[PET-OMAD-S (machine-learned potential)] spinel Sn3N4: relative total energy (P31c phase taken as zero) = -158.2 meV/atom
[PET-OMAD-S (machine-learned potential)] β-Si3N4, started as P63: relative total energy (P31c phase taken as zero) = 2.95 meV/atom
[PET-OMat-S (machine-learned potential)] β-Ge3N4 in P63/m, started as P63: relative total energy (P31c phase taken as zero) = 5.09 meV/atom